Formula & Space group & System & Functional & Remark & Diffusion barrier along [001] without ZPE correction [eV] & Em along [001] (incl. r2SCAN ZPE) [eV] \\
\hline
tetragonal Ti₂N & P4₂/mnm, no. 136 & He hopping between interstitial positions & RPBE on rescaled r2SCAN geometries & not checked against measurements; in at least one functional the barrier is too small to resolve & 0.02 & 0.02 \\
orthorhombic TiSi₂ & Cmcm, no. 63 & B hopping between interstitial positions, B kicks out Si and takes its lattice site en route & RPBE on rescaled r2SCAN geometries & not checked against measurements; one hop wasn't confirmed by a DFT saddle, so a barrier may be higher; reaching this path from the most stable site may cost more & 1.24 & 1.20 \\
hexagonal TaN & P6̄m2, no. 187 & Ar hopping between interstitial positions, host N pushed off its site and replaced by Ar in the relaxed initial state & PBEsol on rescaled r2SCAN geometries & not checked against measurements; the small cell strains the interstitial, raising its energy; a lower, broken-up form of the interstitial isn't counted; the small cell strains the saddle, raising its energy; a lower path may have been missed; reaching this path from the most stable site may cost more & 2.17 & 2.16 \\